Computed values

TaTiCo2 in P21/m by DFT (r2SCAN) -> mean distance from the Ti site to its 7 nearest neighbours 2.534 Å
monoclinic ordered Hf0.5Ti0.5O2 in Pc by DFT-PBEsol -> mean distance from the Ti site to its 7 nearest neighbours 2.115 Å